Relaxed structures from a DFT study of these cases:
- an S vacancy with added 2 F near the interface of amorphous HfO2 on monolayer WS2
- an S vacancy near the interface of amorphous HfO2 on monolayer WS2

They can include metastable forms and reference structures, such as a clean host or a free molecule. Learned potentials proposed many of the starting structures, and made any amorphous part.

A periodic cell (F2H8Hf46O96S31W16, charge +1, net moment 1 μB), relaxed in HSE06+D3(BJ):
199
Lattice="12.6808 0 0 0 10.9819 0 0 0 19.6542" pbc="T T T"
S 4.122 1.357 1.42
S 2.54 4.108 1.44
S 5.704 4.118 1.441
S 0.947 6.839 1.444
S 2.518 9.614 1.42
S 0.937 1.327 1.451
S 7.31 1.343 1.476
S 10.461 1.361 1.535
S 8.886 4.1 1.509
S 12.043 4.088 1.478
S 10.459 6.842 1.488
S 4.12 6.862 1.458
S 7.306 6.866 1.491
S 5.73 9.618 1.471
S 8.866 9.623 1.531
S 12.028 9.609 1.461
W 2.532 0.442 2.969
W 12.062 0.434 3.048
W 5.701 0.454 2.985
W 0.973 3.168 3.009
W 4.124 3.194 2.953
W 7.268 3.183 3.022
W 2.54 5.932 2.999
W 5.703 5.94 3.013
W 8.872 5.939 3.046
W 12.062 5.93 3.019
W 0.953 8.674 2.984
W 4.112 8.711 2.993
W 7.269 8.686 3.048
W 10.473 8.674 3.031
W 8.867 0.456 3.077
W 10.473 3.196 3.065
F 4.142 1.39 4.157
S 2.571 4.08 4.543
S 5.665 4.091 4.548
S 4.114 6.874 4.546
S 2.524 9.608 4.525
S 0.998 1.344 4.559
S 7.231 1.367 4.589
S 10.478 1.361 4.615
S 8.853 4.104 4.594
S 12.089 4.11 4.58
S 10.475 6.841 4.581
S 0.976 6.852 4.552
S 7.269 6.851 4.586
S 5.663 9.638 4.573
S 8.872 9.569 4.578
S 12.074 9.565 4.559
F 3.086 0.608 6.237
H 9.04 10.098 6.716
H 11.277 7.496 7.009
H 9.076 3.432 7.178
O 11.976 10.689 7.221
O 12.156 2.558 7.33
O 12.176 7.564 7.341
O 9.242 10.768 7.371
H 6.39 5.443 7.512
Hf 10.787 1.201 7.554
O 2.901 2.618 7.636
O 6.848 6.297 7.578
O 1.567 4.843 7.664
O 3.682 6.592 7.683
O 9.014 2.806 7.912
O 5.447 3.933 7.864
O 4.412 9.771 7.891
O 1.991 9.748 7.975
Hf 3.213 0.532 8.19
O 5.29 1.099 8.264
Hf 3.655 4.694 8.298
O 11.08 5 8.365
Hf 0.058 9.337 8.39
Hf 0.996 2.998 8.493
O 7.651 8.984 8.521
Hf 0.129 5.922 8.597
Hf 6.692 2.609 8.691
Hf 3.319 8.226 8.656
Hf 6.071 10.224 8.89
O 1.328 7.575 9.09
O 1.215 1.138 9.186
O 7.604 0.682 9.287
Hf 7.297 7.045 9.298
O 10.575 0.723 9.448
O 10.795 8.837 9.426
Hf 9.198 10.052 9.436
O 9.206 6.437 9.477
O 2.976 3.208 9.648
O 7.593 4.395 9.602
O 5.39 8.057 9.608
Hf 9.703 4.408 9.664
O 0.599 4.329 9.939
O 3.827 5.471 10.22
O 3.269 0.124 10.282
O 0.494 9.781 10.341
O 12.292 6.582 10.524
O 6.058 2.544 10.556
O 11.223 3.198 10.618
O 3.134 8.262 10.764
O 5.897 10.571 10.818
O 8.546 8.545 10.888
O 8.673 2.654 11.049
Hf 10.31 7.358 10.979
Hf 1.318 0.542 11.127
O 6.586 6.208 11.123
Hf 0.947 8.036 11.197
Hf 10.432 1.564 11.349
Hf 4.706 6.963 11.299
O 9.001 10.928 11.342
Hf 7.227 1.067 11.446
O 10.349 5.347 11.418
Hf 3.102 3.975 11.573
Hf 6.964 4.157 11.599
Hf 12.287 4.701 11.719
Hf 4.131 10.19 11.855
O 1.633 5.334 12.033
O 1.927 2.288 12.113
O 12.178 0.779 12.204
O 11.729 8.311 12.162
O 5.03 4.214 12.371
O 5.297 8.588 12.5
O 2.138 10.222 12.455
Hf 8.384 9.304 12.796
O 9.394 7.403 13.029
O 1.623 7.858 13.034
O 4.624 0.626 13.065
O 6.988 2.421 13.07
O 8.306 4.681 13.084
O 3.878 6.51 13.162
O 7.234 10.867 13.188
O 9.932 1.701 13.323
O 12.41 3.558 13.408
O 12.285 6.133 13.648
O 10.066 9.837 13.574
O 2.93 3.988 13.734
Hf 1.917 6.063 14.011
Hf 11.312 0.367 14.146
Hf 11.175 7.953 14.088
Hf 1.446 2.574 14.161
Hf 8.662 3.017 14.316
O 6.148 5.963 14.251
Hf 5.134 7.741 14.338
Hf 6.004 0.901 14.441
Hf 8.181 6.293 14.438
O 7.298 8.321 14.411
Hf 1.723 9.442 14.379
Hf 4.78 4.473 14.507
O 12.377 9.594 14.563
O 1.837 0.528 14.68
O 3.671 9.09 14.843
O 4.928 2.504 15.186
Hf 11.689 4.777 15.197
O 10.123 6.178 15.171
O 1.066 4.55 15.334
O 12.576 1.746 15.378
O 1.469 7.532 15.376
O 10.311 3.27 15.491
O 3.552 5.822 15.508
O 7.645 1.783 15.556
O 7.943 4.54 15.556
O 5.82 10.311 15.669
O 10.327 0.534 15.833
O 10.102 8.701 15.911
O 2.394 2.578 16.127
O 12.122 6.517 16.443
O 5.35 7.814 16.375
O 7.973 6.968 16.528
O 5.411 4.517 16.644
Hf 7.164 8.92 16.573
O 1.773 9.662 16.648
Hf 1.408 0.71 16.732
Hf 4 9.497 16.851
Hf 11.352 2.081 17.056
Hf 4.356 2.431 17.134
Hf 10.324 7.108 17.144
O 11.963 4.068 17.181
O 8.209 10.497 17.202
O 3.457 0.521 17.333
Hf 1.359 3.971 17.302
Hf 0.968 7.712 17.258
Hf 7.322 5.082 17.361
Hf 10.404 10.173 17.366
O 12.199 0.129 17.459
Hf 7.868 1.546 17.514
Hf 3.922 5.975 17.477
O 3.182 7.907 17.827
O 1.769 5.903 17.881
O 5.924 1.534 17.959
O 0.691 2.208 18.036
O 11.796 8.44 17.955
O 3.381 3.975 18.082
O 5.76 9.477 18.142
O 9.857 1.29 18.203
O 7.9 3.429 18.174
O 9.306 5.637 18.245
O 9.216 8.521 18.342
H 5.935 10.381 18.439
H 9.689 4.826 18.585
O 5.779 6.124 18.553
H 5.955 6.974 18.962
H 9.188 8.371 19.285

A periodic cell (F2H8Hf46O96S31W16), relaxed in HSE06+D3(BJ):
199
Lattice="12.6808 0 0 0 10.9819 0 0 0 19.6542" pbc="T T T"
S 4.029 1.417 1.42
S 2.439 4.16 1.438
S 5.617 4.175 1.449
S 0.847 6.884 1.438
S 2.421 9.669 1.414
S 0.841 1.384 1.464
S 7.219 1.401 1.494
S 11.945 4.136 1.495
S 8.791 4.154 1.53
S 4.032 6.916 1.454
S 7.215 6.923 1.503
S 10.36 6.887 1.508
S 5.632 9.68 1.474
S 8.76 9.69 1.533
S 11.922 9.674 1.464
S 10.366 1.418 1.557
W 2.438 0.495 2.97
W 5.601 0.514 2.994
W 0.883 3.221 3.024
W 7.172 3.239 3.041
W 4.026 3.258 2.952
W 2.445 5.986 2.993
W 5.609 5.998 3.019
W 11.969 5.981 3.029
W 0.851 8.723 2.971
W 10.369 8.733 3.035
W 4.013 8.767 2.991
W 8.771 0.51 3.096
W 11.973 0.489 3.064
W 10.378 3.251 3.088
W 8.772 5.994 3.064
W 7.17 8.746 3.052
F 4.039 1.473 4.144
S 2.48 4.145 4.546
S 0.887 6.909 4.549
S 4.013 6.931 4.547
S 2.412 9.65 4.514
S 0.928 1.394 4.58
S 7.129 1.42 4.606
S 10.389 1.411 4.635
S 5.562 4.151 4.557
S 8.755 4.161 4.615
S 12.001 4.166 4.597
S 7.167 6.914 4.597
S 10.382 6.9 4.591
S 8.77 9.621 4.589
S 11.979 9.611 4.56
S 5.559 9.694 4.575
F 3.439 0.337 6.144
H 9.045 10.082 6.725
H 11.261 7.508 7.074
H 9.089 3.417 7.185
O 11.991 10.668 7.217
O 12.159 2.546 7.303
O 12.18 7.559 7.348
O 2.778 2.498 7.426
O 9.261 10.75 7.376
H 6.379 5.42 7.502
Hf 10.816 1.185 7.564
O 1.589 4.839 7.645
O 6.879 6.252 7.56
O 3.72 6.502 7.723
O 9.02 2.786 7.914
O 5.456 3.866 7.853
O 2.02 9.727 7.918
O 4.457 9.707 7.901
Hf 3.245 0.571 8.082
O 5.324 1.075 8.252
Hf 3.639 4.558 8.307
O 11.062 4.996 8.331
Hf 1.086 2.926 8.41
Hf 0.112 9.327 8.386
O 7.68 8.95 8.517
Hf 0.144 5.873 8.583
Hf 3.347 8.176 8.627
Hf 6.721 2.58 8.692
Hf 6.092 10.192 8.877
O 1.349 7.547 9.072
O 1.184 1.087 9.171
O 7.63 0.662 9.29
Hf 7.315 7 9.287
O 10.815 8.823 9.437
Hf 9.219 10.029 9.438
O 10.592 0.701 9.455
O 9.228 6.43 9.477
O 7.61 4.392 9.599
Hf 9.724 4.399 9.65
O 5.435 8.017 9.609
O 2.957 3.224 9.76
O 0.58 4.298 9.888
O 3.289 0.129 10.238
O 3.891 5.457 10.227
O 0.536 9.751 10.345
O 12.31 6.562 10.513
O 6.083 2.528 10.559
O 11.219 3.182 10.617
O 3.164 8.252 10.739
O 5.929 10.538 10.808
O 8.57 8.53 10.894
Hf 10.337 7.346 10.974
Hf 1.356 0.549 11.102
O 8.681 2.635 11.053
O 6.626 6.191 11.142
Hf 0.981 8 11.179
Hf 10.451 1.545 11.348
Hf 4.742 6.949 11.28
O 9.02 10.91 11.348
Hf 7.243 1.045 11.441
O 10.374 5.334 11.411
Hf 3.141 3.988 11.567
Hf 6.996 4.138 11.602
Hf 12.316 4.672 11.673
Hf 4.142 10.185 11.807
O 1.639 5.339 12.017
O 1.936 2.271 12.143
O 12.192 0.765 12.201
O 11.76 8.288 12.162
O 5.081 4.182 12.403
O 2.175 10.229 12.449
O 5.293 8.58 12.507
Hf 8.409 9.291 12.792
O 4.661 0.621 13.027
O 9.419 7.391 13.038
O 1.669 7.855 13.02
O 7.023 2.399 13.079
O 8.332 4.67 13.101
O 3.903 6.47 13.149
O 7.256 10.848 13.191
O 9.953 1.694 13.329
O 12.434 3.568 13.408
O 10.088 9.826 13.579
O 12.323 6.144 13.679
O 2.94 3.992 13.76
Hf 1.924 6.052 14.001
Hf 11.333 0.359 14.145
Hf 11.206 7.946 14.084
Hf 1.467 2.572 14.153
Hf 8.689 3.005 14.323
O 6.177 5.955 14.272
Hf 5.127 7.712 14.325
Hf 6.016 0.903 14.416
Hf 8.208 6.288 14.446
O 7.314 8.31 14.41
Hf 1.751 9.442 14.36
Hf 4.796 4.466 14.501
O 12.408 9.593 14.553
O 1.872 0.523 14.685
O 3.69 9.079 14.848
O 4.951 2.498 15.186
Hf 11.716 4.773 15.201
O 10.15 6.181 15.183
O 1.087 4.548 15.349
O 12.601 1.732 15.376
O 1.481 7.53 15.364
O 10.338 3.261 15.495
O 3.584 5.841 15.507
O 7.673 1.762 15.562
O 7.982 4.543 15.573
O 5.831 10.325 15.666
O 10.35 0.522 15.84
O 10.16 8.698 15.929
O 2.423 2.571 16.136
O 5.362 7.808 16.368
O 12.155 6.485 16.479
Hf 7.147 8.924 16.534
O 8.01 6.997 16.57
O 1.805 9.656 16.648
Hf 1.44 0.704 16.729
O 5.442 4.509 16.652
Hf 4.011 9.491 16.849
Hf 11.379 2.068 17.053
Hf 4.387 2.422 17.136
O 11.989 4.047 17.189
Hf 10.37 7.111 17.158
O 3.483 0.515 17.342
Hf 1.386 3.96 17.307
Hf 1.016 7.697 17.255
O 8.242 10.432 17.251
Hf 7.358 5.072 17.372
Hf 10.453 10.158 17.384
O 12.236 0.124 17.465
Hf 7.897 1.51 17.513
Hf 3.955 5.964 17.476
O 3.207 7.899 17.832
O 1.813 5.886 17.891
O 5.953 1.515 17.962
O 0.723 2.197 18.042
O 11.886 8.436 17.957
O 3.416 3.962 18.089
O 5.768 9.468 18.137
O 9.886 1.277 18.207
O 7.921 3.402 18.164
O 9.354 5.613 18.237
H 5.948 10.368 18.441
H 9.756 4.798 18.543
O 9.414 8.533 18.487
O 5.807 6.123 18.558
H 5.987 6.983 18.946
H 9.75 8.32 19.36

A periodic cell (F2H8Hf46O96S31W16, charge -1, net moment 1 μB), relaxed in HSE06+D3(BJ):
199
Lattice="12.6808 0 0 0 10.9819 0 0 0 19.6542" pbc="T T T"
S 2.337 9.604 1.342
S 0.685 1.442 1.408
S 0.755 6.872 1.421
S 11.813 9.692 1.446
S 3.936 1.433 1.473
S 7.124 1.434 1.526
S 2.374 4.157 1.455
S 5.54 4.191 1.475
S 8.705 4.188 1.544
S 11.852 4.157 1.499
S 3.956 6.922 1.451
S 10.266 6.911 1.512
S 7.132 6.964 1.521
S 5.542 9.735 1.503
S 8.662 9.722 1.541
S 10.253 1.455 1.558
W 2.266 0.454 2.85
W 0.757 8.724 2.931
W 11.869 0.518 3.039
W 0.795 3.24 3.02
W 3.968 3.276 3.001
W 2.361 5.995 2.986
W 5.528 6.027 3.027
W 11.879 6 3.027
W 3.921 8.778 2.981
W 10.275 8.757 3.033
W 8.689 0.54 3.111
W 5.517 0.568 3.051
W 7.104 3.277 3.067
W 10.29 3.278 3.097
W 8.69 6.025 3.079
W 7.078 8.785 3.067
F 4.245 1.677 4.306
S 0.864 1.392 4.537
S 0.803 6.932 4.53
S 3.918 6.952 4.54
S 11.901 9.633 4.53
S 2.309 9.679 4.467
S 10.32 1.434 4.645
S 7.081 1.456 4.638
S 2.386 4.161 4.553
S 5.502 4.21 4.581
S 8.685 4.198 4.637
S 11.922 4.188 4.596
S 10.305 6.932 4.597
S 7.081 6.951 4.606
S 8.687 9.648 4.598
S 5.451 9.713 4.588
F 3.387 0.326 6.156
H 9.025 10.095 6.715
H 11.33 7.512 7.013
H 9.089 3.411 7.18
O 12.037 10.675 7.234
O 12.179 2.554 7.341
O 12.222 7.56 7.365
O 9.303 10.723 7.384
Hf 10.842 1.182 7.54
O 2.823 2.517 7.453
H 6.408 5.42 7.507
O 6.909 6.249 7.581
O 1.618 4.841 7.667
O 3.754 6.495 7.748
O 9.033 2.793 7.921
O 5.492 3.866 7.875
O 2.053 9.718 7.948
O 4.487 9.708 7.911
Hf 3.274 0.572 8.077
O 5.356 1.073 8.255
Hf 3.67 4.548 8.316
O 11.093 4.999 8.347
Hf 1.117 2.928 8.423
Hf 0.145 9.328 8.393
O 7.707 8.947 8.53
Hf 0.174 5.875 8.593
Hf 3.38 8.173 8.638
Hf 6.756 2.578 8.694
Hf 6.121 10.191 8.884
O 1.384 7.54 9.093
O 1.228 1.086 9.178
O 7.66 0.656 9.295
Hf 7.346 6.998 9.301
O 10.609 0.71 9.443
Hf 9.252 10.026 9.436
O 9.259 6.428 9.49
O 10.849 8.823 9.454
O 7.642 4.393 9.614
O 5.467 8.018 9.622
Hf 9.755 4.396 9.657
O 2.987 3.226 9.783
O 0.609 4.296 9.903
O 3.927 5.454 10.245
O 3.324 0.127 10.253
O 0.568 9.752 10.357
O 12.342 6.561 10.527
O 6.119 2.523 10.565
O 11.25 3.182 10.63
O 3.198 8.253 10.752
O 5.961 10.537 10.816
O 8.601 8.525 10.905
Hf 10.37 7.346 10.983
Hf 1.398 0.548 11.107
O 8.715 2.629 11.055
O 6.658 6.189 11.157
Hf 1.013 8.002 11.19
Hf 10.486 1.537 11.343
Hf 4.774 6.948 11.291
Hf 7.278 1.041 11.445
O 10.406 5.333 11.421
O 9.054 10.905 11.351
Hf 3.176 3.991 11.582
Hf 7.027 4.133 11.61
Hf 12.347 4.672 11.683
Hf 4.176 10.182 11.818
O 1.672 5.338 12.031
O 12.226 0.763 12.199
O 1.972 2.267 12.156
O 11.793 8.287 12.173
O 5.117 4.175 12.416
O 5.331 8.58 12.518
O 2.208 10.225 12.46
Hf 8.442 9.287 12.8
O 4.695 0.612 13.043
O 9.454 7.388 13.047
O 1.703 7.853 13.031
O 7.059 2.393 13.083
O 8.368 4.665 13.102
O 3.938 6.47 13.16
O 7.292 10.845 13.196
O 9.989 1.69 13.326
O 12.469 3.568 13.417
O 10.123 9.823 13.582
O 12.357 6.144 13.69
O 2.975 3.992 13.773
Hf 1.961 6.052 14.014
Hf 11.37 0.358 14.144
Hf 11.239 7.944 14.095
Hf 1.502 2.571 14.163
Hf 8.725 2.999 14.324
O 6.212 5.952 14.275
Hf 5.168 7.713 14.337
Hf 6.054 0.894 14.43
O 7.351 8.305 14.418
Hf 1.786 9.439 14.372
Hf 4.832 4.464 14.514
Hf 8.243 6.283 14.452
O 12.442 9.591 14.557
O 1.909 0.52 14.691
O 3.725 9.074 14.859
O 4.985 2.492 15.19
Hf 11.75 4.771 15.211
O 10.185 6.174 15.19
O 12.635 1.729 15.374
O 1.123 4.548 15.358
O 1.511 7.529 15.376
O 10.374 3.256 15.495
O 3.621 5.842 15.517
O 7.711 1.758 15.562
O 8.013 4.533 15.57
O 5.871 10.312 15.672
O 10.389 0.515 15.838
O 10.187 8.691 15.929
O 2.457 2.57 16.14
O 5.401 7.804 16.376
O 12.188 6.482 16.491
O 5.477 4.503 16.649
O 8.042 6.978 16.562
Hf 7.192 8.911 16.559
Hf 1.477 0.701 16.734
O 1.84 9.654 16.655
Hf 4.053 9.488 16.86
Hf 11.417 2.062 17.055
Hf 4.421 2.422 17.142
O 12.022 4.044 17.192
Hf 10.402 7.108 17.166
O 8.276 10.442 17.231
O 3.521 0.513 17.34
Hf 1.422 3.96 17.317
Hf 1.046 7.699 17.269
Hf 7.396 5.062 17.376
Hf 10.486 10.157 17.39
O 12.273 0.119 17.458
Hf 7.932 1.506 17.516
Hf 3.988 5.965 17.491
O 3.241 7.896 17.828
O 1.845 5.889 17.893
O 5.99 1.519 17.95
O 0.754 2.193 18.033
O 11.904 8.442 17.951
O 3.447 3.964 18.087
O 5.811 9.454 18.145
O 9.926 1.26 18.2
O 7.976 3.395 18.155
O 9.38 5.615 18.241
O 9.4 8.529 18.448
H 5.99 10.338 18.49
H 9.776 4.818 18.599
O 5.844 6.087 18.554
H 6.034 6.869 19.078
H 9.593 8.328 19.366

A periodic cell (F2H8Hf46O96S31W16, charge -2), relaxed in HSE06+D3(BJ):
199
Lattice="12.6808 0 0 0 10.9819 0 0 0 19.6542" pbc="T T T"
S 2.095 9.631 1.274
S 0.447 1.487 1.365
S 3.729 1.504 1.411
S 2.153 4.188 1.427
S 0.518 6.911 1.384
S 3.735 6.947 1.402
S 11.56 9.746 1.421
S 5.317 4.233 1.483
S 11.601 4.209 1.476
S 6.907 7.04 1.536
S 10.02 6.97 1.513
S 5.307 9.817 1.495
S 8.425 9.789 1.539
S 6.877 1.492 1.558
S 10.008 1.519 1.554
S 8.462 4.252 1.554
W 2.083 0.497 2.748
W 2.135 6.036 2.943
W 0.522 8.777 2.882
W 3.663 8.812 2.916
W 11.642 0.575 3.007
W 0.555 3.281 2.973
W 3.744 3.302 3.003
W 5.293 6.088 3.014
W 11.646 6.052 3.004
W 10.036 8.817 3.026
W 8.467 0.6 3.121
W 5.222 0.65 3.068
W 6.876 3.341 3.085
W 10.056 3.338 3.094
W 8.458 6.085 3.09
W 6.839 8.861 3.066
F 4.115 1.845 4.435
S 2.089 9.756 4.404
S 0.698 1.425 4.466
S 2.138 4.205 4.518
S 0.584 6.989 4.483
S 3.668 7.011 4.502
S 11.682 9.69 4.498
S 6.843 1.507 4.639
S 10.122 1.492 4.65
S 11.707 4.238 4.571
S 5.263 4.289 4.576
S 6.835 7.023 4.601
S 10.088 6.992 4.594
S 8.45 9.711 4.605
S 5.17 9.761 4.562
S 8.461 4.259 4.651
F 3.316 0.285 6.182
H 9.014 10.094 6.702
H 11.425 7.504 6.987
H 9.123 3.39 7.171
O 12.134 10.67 7.248
O 12.233 2.544 7.376
O 12.296 7.546 7.39
O 9.4 10.657 7.376
Hf 10.907 1.158 7.501
O 2.906 2.52 7.476
H 6.488 5.409 7.495
O 6.992 6.233 7.59
O 1.689 4.828 7.688
O 3.831 6.471 7.76
O 9.08 2.782 7.921
O 5.571 3.852 7.888
O 4.555 9.694 7.919
O 2.128 9.689 7.992
Hf 3.339 0.558 8.084
O 5.426 1.056 8.255
Hf 3.744 4.523 8.318
Hf 1.187 2.916 8.43
O 11.166 4.983 8.364
Hf 0.22 9.313 8.402
O 7.774 8.927 8.538
Hf 0.247 5.861 8.606
Hf 3.456 8.15 8.648
Hf 6.831 2.559 8.688
Hf 6.189 10.174 8.889
O 1.462 7.514 9.116
O 1.317 1.073 9.185
O 7.732 0.631 9.29
Hf 7.42 6.977 9.309
O 10.663 0.704 9.416
Hf 9.325 10.005 9.427
O 9.334 6.412 9.501
O 10.926 8.809 9.473
O 7.714 4.382 9.624
O 5.539 8 9.63
Hf 9.827 4.376 9.664
O 3.064 3.211 9.8
O 0.684 4.276 9.919
O 3.402 0.112 10.272
O 4 5.441 10.256
O 0.642 9.738 10.371
O 12.415 6.544 10.541
O 6.197 2.502 10.565
O 11.323 3.165 10.641
O 3.276 8.24 10.767
O 6.034 10.522 10.822
O 8.672 8.506 10.912
O 8.792 2.607 11.048
Hf 10.444 7.329 10.992
Hf 1.482 0.532 11.114
O 6.731 6.172 11.168
Hf 1.089 7.987 11.201
Hf 10.564 1.51 11.328
Hf 4.849 6.932 11.302
O 9.129 10.884 11.346
Hf 7.356 1.022 11.445
O 10.48 5.315 11.429
Hf 3.25 3.982 11.591
Hf 7.098 4.112 11.612
Hf 12.421 4.657 11.692
Hf 4.252 10.161 11.83
O 1.745 5.328 12.044
O 12.302 0.746 12.193
O 2.049 2.251 12.169
O 11.87 8.27 12.183
O 5.191 4.155 12.421
O 5.414 8.563 12.527
O 2.284 10.208 12.472
Hf 8.517 9.268 12.805
O 1.78 7.838 13.045
O 4.771 0.585 13.06
O 7.137 2.373 13.08
O 8.446 4.645 13.095
O 9.533 7.37 13.051
O 4.015 6.457 13.168
O 7.37 10.828 13.198
O 10.068 1.671 13.316
O 12.549 3.556 13.427
O 10.201 9.809 13.578
O 12.434 6.131 13.702
O 3.051 3.981 13.783
Hf 2.04 6.04 14.027
Hf 11.448 0.343 14.141
Hf 11.315 7.928 14.104
Hf 1.581 2.558 14.173
Hf 8.806 2.98 14.317
O 6.29 5.934 14.272
Hf 5.253 7.698 14.349
Hf 6.134 0.869 14.442
O 7.433 8.283 14.424
Hf 1.865 9.423 14.386
Hf 4.909 4.448 14.522
Hf 8.32 6.261 14.451
O 12.519 9.576 14.56
O 1.989 0.505 14.697
O 3.804 9.055 14.869
O 5.059 2.469 15.187
Hf 11.829 4.755 15.221
O 10.262 6.153 15.193
O 0.032 1.714 15.372
O 1.202 4.538 15.371
O 1.582 7.515 15.39
O 10.453 3.238 15.492
O 3.703 5.833 15.523
O 7.793 1.74 15.554
O 8.086 4.507 15.559
O 5.957 10.283 15.68
O 10.472 0.496 15.833
O 10.249 8.671 15.924
O 2.533 2.559 16.145
O 5.488 7.785 16.382
O 12.259 6.471 16.502
O 5.554 4.478 16.637
O 8.12 6.938 16.55
Hf 7.29 8.878 16.586
Hf 1.56 0.687 16.739
O 1.918 9.641 16.659
Hf 4.146 9.476 16.869
Hf 11.499 2.043 17.058
Hf 4.497 2.414 17.145
O 12.098 4.027 17.196
Hf 10.468 7.093 17.168
O 8.354 10.442 17.2
O 3.605 0.497 17.333
Hf 1.5 3.949 17.332
Hf 1.115 7.693 17.282
O 12.354 0.1 17.448
Hf 7.477 5.032 17.374
Hf 10.56 10.146 17.396
Hf 8.012 1.489 17.509
Hf 4.066 5.957 17.502
O 3.319 7.886 17.819
O 6.073 1.519 17.927
O 1.916 5.886 17.891
O 11.951 8.437 17.946
O 0.832 2.175 18.026
O 8.086 3.374 18.138
O 3.52 3.961 18.082
O 10.012 1.225 18.193
O 9.45 5.603 18.244
O 5.907 9.411 18.156
O 9.406 8.516 18.401
O 5.925 6.034 18.542
H 9.847 4.829 18.648
H 6.087 10.26 18.574
H 6.124 6.71 19.199
H 9.465 8.323 19.34
